DFT results

Compound	Symmetry	System	Functional	Remark	Work function Φ [eV]
RhTaP(001) surface	Pnma	3.6 Å film	r²SCAN+D3(BJ)-ATM	-	3.99
Sc4HfCu5	P4/mmm	(110) surface, 9.0 Å film	PBEsol	-	3.64
Sn2InPd2Au(11-20) surface	P-3m1	4.6 Å film	r2SCAN	-	4.59
Cu3NiCo3(11-20) surface	R3m	6.2 Å film	r2SCAN	-	4.42
Cr2GaC (chromium gallium carbide)	R-3m	(11-20) surface plane, 8.5 Å film	r2SCAN	doubtful	4.19
NiPt3(11-20) surface	R-3m	4.1 Å film	PBEsol	-	5.15
Cr2W3(110) surface	P4/mmm	4.3 Å film	r²SCAN+rVV10	-	4.79
In2Pt(311) surface	Fm-3m	7.7 Å film	LDA	-	4.44
Mo2NbS5Se	Cm	free-standing 2D crystal, 1 layer	rev-vdW-DF2	doubtful	5.85
Ru4WTa5(110) surface	P4/mmm	9.0 Å film	SOGGA	-	4.64
AuPt2Hf	-	film with its surfaces parallel to the (110) planes, about 12 Å thick	HSE06	-	4.82
IrRh2	-	(001) film, about 11 Å thick, with Pt for the outermost Ir	PBEsol	-	5.47